Computed values

We ran PBEsol on PbK2SeTe (P21/m, monoclinic) and found that its me* is 0.36 m0.

When Ge3SeTe2 (P3m1, trigonal) is calculated with PBEsol, the me* is 0.30 m0.

We ran PBEsol on Al2SrO4 (P21/m, monoclinic) (remark: doubtful) and found that its me* is 0.43 m0.

We ran r²SCAN on Sc2LaCs3S6 (Cm, monoclinic) (remark: doubtful) and found that its me* is 0.73 m0.

When ZnSrO2 (R-3m, rhombohedral) is calculated with r2SCAN+D4, the me* is 0.54 m0.

We ran PBEsol on RbLi2Sb (R-3m) and found that its me* is 0.19 m0.

We ran r2SCAN+D3(BJ)-ATM on ordered Cs1.5Li1.5P (R-3m, rhombohedral) and found that its me* is 0.25 m0.

When CaZnOTe (P63mc) is calculated with SCAN, the me* is 0.25 m0.